DFT results

According to harmonic transition-state theory on optB88-vdW//rev-vdW-DF2, the reaction CH3CCH2* → CH2CCH2* + H* on Mo/Si-terminated tetragonal MoSi2(110) (remark: the same calculation in rev-vdW-DF2 missed its lab check on barriers) has a log10(kf/s⁻¹) at 200 °C of 11.1, a log10(kf/s⁻¹) at 300 °C of 11.4, a log10(kf/s⁻¹) at 400 °C of 11.7 and a common logarithm of the rate constant of the back reaction in s⁻¹ per site, at 300 °C and unit coverages of 9.8.
According to harmonic transition-state theory on r²SCAN+rVV10//rev-vdW-DF2, SiH3N(CH3)2* dissociation into SiH2N(CH3)2* and H* on Si-terminated NbSi2(10-12) with 16.3 preadsorbed F atoms per nm² (in-plane cell area 1.53 nm²) (remark: the same calculation in rev-vdW-DF2 missed its lab check on clean surfaces' barriers; the surface itself rearranges; it may split as it lands; the layer has a lower arrangement that the search missed; the layer rearranges into a higher form than its reference, and a lower one may exist; may include a further rebuilding of the surface; may be too fast, as any rise to the separated fragments isn't counted) has a log10(kf/s⁻¹) at 200 °C of 3.8, a log10(kf/s⁻¹) at 300 °C of 5.2 and a log10(kf/s⁻¹) at 400 °C of 6.2.